Simulation summary

* Ti3MoCo2Ge3 [Amm2, No. 38]: DFT-LDA (remark: doubtful: it includes the strain energy of another functional's geometry) E_f -0.63 eV per atom
* Sc3HfAl8 [Cm, No. 8], Hf_Sc (q = 0) defect (next to 12 Al and 4 Sc), 36-atom cell: DFT (PBEsol) near-Fermi-level density of states (DOS, window half-width ≈ 0.4 eV) 0.466 states/eV per atom
* CsLiSe [P2_1/m, No. 11]: r2SCAN meta-GGA cell volume per atom 39.1 Å³ per atom
* IrCo6Ni5(001) [Immm, No. 71], 10.4 Å film: DFT (PBEsol) E_vac − EF 4.83 eV
* orthorhombic LaTaO4, Nb_La defect, 1 in 4: r2SCAN meta-GGA total magnetic moment per cell 1.915 μB, maximum spin magnetic moment on a single atom 1.010 μB
* RuNi4Ga5 [P4/mmm], (110) surface, 8.3 Å film: HSE06 hybrid DFT (remark: doubtful: it includes the strain energy of another functional's geometry) specific surface energy 1.38 J m⁻²
* CaNiSi3 [I4mm, No. 107], V_Ca (q = 0) defect, 25-atom cell: r2SCAN meta-GGA near-Fermi-level density of states (DOS, window half-width ≈ 0.4 eV) 0.303 states/eV per atom
* Hf3Zr3IrSb2 [P31m], neutral Zr-on-Hf antisite, 27-atom cell, from the pure elements: DFT-LDA (remark: doubtful: it includes the strain energy of another functional's geometry) formation energy -0.08 eV
* AlSCl, sheet: HSE06 hybrid DFT (remark: doubtful) ionisation energy 8.80 eV
* Cu3Al(11-20) [P3m1, No. 156], 5.3 Å film: r²SCAN+D4 near-Fermi-level density of states (DOS, window half-width ≈ 0.2 eV) 0.382 states/eV per atom
* Hf5NbRu4(110) [P4/mmm, No. 123], 9.1 Å film: r²SCAN+rVV10 specific surface energy 2.63 J m⁻²
* Pt3CuAl2(110) [P4/mmm, No. 123], 4.0 Å film: r²SCAN+SOC E_vac − EF 4.89 eV
* KC [I41/acd], B substituting for C, 1 in 16: HSE06 hybrid DFT calculated widest DOS gap near the Fermi level EF 2.074 eV, calculated occupied-unoccupied gap 2.074 eV, total magnetic moment per cell 1 μB, maximum spin magnetic moment on a single atom 0.166 μB
* V5Pd [C2/m], (010) surface, 9.1 Å film: HISS calculated bandgap energy 0.00 eV
* Sc2AsSe(11-20) [R-3m, No. 166], 5.7 Å film: r2SCAN meta-GGA specific surface energy 1.27 J m⁻²
* ZrPd5Ag2 [I4/mmm], (100) surface, 8.1 Å film: HSE12 near-Fermi-level density of states (DOS, window half-width ≈ 0.2 eV) 0.169 states/eV per atom